Simulation summary

methylated a-SiO2 representing SiOCH, with surface densities of 2.8 nm⁻² for Si-CH3 and 1.4 nm⁻² for OH, full inhibitor layer of benzoic acid (bound by PhCOOH + OH* → C7H5O2* + H2O), 1.45 nm² periodic slab, molecular surface concentration 0.7 nm⁻² by r²SCAN+rVV10 (remark: another form might fill its gaps; one patch of a glass that a learned potential made; the slab may have a lower form; this layer may not form) → mean O-Si bond length to the surface 1.66 Å, mean net Bader charge of the largest adsorbed fragment per molecule -0.84 e, difference in cell dipole moment, inhibited minus uninhibited surface (positive if its positive end points outward) 0.35 e Å